TASK predicts that potassium lead iridium hydride (KPbIrH6) in P3m1 has a harmonic mean of the directional hole effective masses of 2.954 mₑ.
HSE predicts that Lu2CN2O2 in P63/mmc has a computed band gap E_g of 5.16 eV.
CAM-B3LYP gives MgGeSe2 in P-3m1 a computed E_g^dir of 3.730 eV.
r²SCAN predicts that WSiC2 in Pmn2_1 has a DOS within ~0.2 eV of E_F of 0.454 states/eV per atom.